Calculated properties

r²SCAN run on CsHg2InSe4 (space group I222) finished: minimum optical phonon frequency ω_min at the Γ point (imaginary modes negative) = 22.40 cm-1, one-third of the trace of the high-frequency dielectric tensor = 5.168, zero-frequency electronic refractive index (directional average) = 2.273
LDA run on IrPdCuAl (space group F-43m) finished: minimum optical phonon frequency ω_min at the Γ point (imaginary modes negative) = 160.0 cm-1
vdW-DF2 run on CoGeN2 (space group P63/mmc) finished: minimum optical phonon frequency ω_min at the Γ point (imaginary modes negative) = 52.12 cm-1
EAM (force field) run on TaPd (space group P4/nmm), -1.6% uniaxial strain along [100] finished: minimum optical phonon frequency ω_min at the Γ point (imaginary modes negative) = 112.5 cm-1